Computed values

| formula | case | method | remark | IP (bulk VBM, P⁺ surface) [eV] | IP (bulk VBM, P⁻ surface) [eV] |
|---|---|---|---|---|---|
| freestanding (111)-oriented HfO2 thin film 2 cation layers thick, cut from the ferroelectric orthorhombic Pca2_1 phase | c as the polar axis, uptake of 4 H2O per surface plus transfer of 1 H⁺ from the positive to the negative surface, cell area 45 Å² | one-shot HSE06 on r2SCAN+rVV10 orbitals and geometries | this method missed its lab check; some molecules are loosely bound and turn easily; sensitive to the arrangement of H; the k-mesh can miss a band edge | 6.88 | 5.86 |